First-principles data

antiperovskite Fe2Ni2N [P4/mmm], +1.2% (001) biaxial strain by DFT (PBE) → length of lattice vector a 3.799 angstrom, lattice constant c 3.770 angstrom, D_calc 7.420 g/cm3, average nearest-neighbor distance 2.049 angstrom, minimum first-shell distance around Fe 1.885 angstrom, distance from Fe to its farthest first-shell neighbor 2.686 angstrom